Simulation summary

tetragonal La2O2Te (lanthanum oxytelluride) (I4/mmm, #139) (biaxial ε_∥ = +3%, (001) plane) was studied in PET-OMAD-S (machine-learned potential), where its strain energy per atom equals 14.76 meV per atom and its direction-averaged in-plane stress σ_ip (positive for tension) equals 3.888 GPa. hexagonal tungsten carbide (biaxial ε_∥ = +1%, (0001) plane) was studied in DFT (PBE) (remark: without LO-TO splitting), where its maximum zone-center phonon frequency (no LO-TO splitting) equals 596 cm⁻¹. tetragonal CdAs2 (cadmium diarsenide) (I4122, #98) was studied in DFT (PBEsol), where its lowest optical phonon frequency at Γ (imaginary shown as negative) equals 49.83 cm⁻¹, its mean κ_lat (T = 300 K) equals 3.147 W/(m K), its κ_L (⊥ c, 300 K) equals 2.345 W/(m K), its c-axis κ_lat at 300 K equals 4.752 W/(m K) and its average lattice thermal conductivity of the isotopically pure crystal at 300 K equals 3.166 W/(m K). Within r2SCAN meta-GGA, cubic AgZnN (F-43m, #216) is found to have an atomic volume of 13.4 Å3/atom.